Task: estimate the r2SCAN+rVV10 result for initially bare TiN(100) after replacing 11.2 N per nm² with O (in-plane supercell area: 0.71 nm2) (remark: from a provisional projection; the slab may be too thin).
Answer: mean O-Ti ICOHP (added O bonded to 5 Ti) -2.49 eV and mean O-Ti bond order ICOBI (added O bonded to 5 Ti) 0.34